{"formula": "CaN6", "sg": "P21/m", "xc": "GGA-PBEsol", "volume [Å³/atom]": 12.9}